Crystal, Symmetry, Method, Mean Grüneisen parameter at 300 K by r2SCAN, Thermal pressure coefficient at 300 K by r2SCAN [MPa/K], Thermal expansion along a at 300 K by r2SCAN [10⁻⁶/K], Thermal expansion along b at 300 K by r2SCAN [10⁻⁶/K], Thermal expansion along c at 300 K by r2SCAN [10⁻⁶/K]
yttrium silver oxide YAgO2, P6_3/mmc, "r2SCAN, quasi-harmonic to first order", 0.59, 1.23, 4.6, 4.6, 1.9